Calculated properties

Compound; Case; Method; Remark; Reaction energy of the ligand's uptake [eV]
CaO(100) at zero adsorbate coverage; reaction Ca* + Htfac(g) → Ca(tfac)* + H* (on O) (tfac = trifluoroacetylacetonate) at a top Ca atom (originally bonded to 5 O), in-plane supercell area: 1.37 nm2; RPBE//r2SCAN+rVV10; not checked against measurements; -1.15